Calculated properties

Task: estimate the r²SCAN result for antiperovskite La3InO.
Answer: mean atomic volume 26.4 Å^3/atom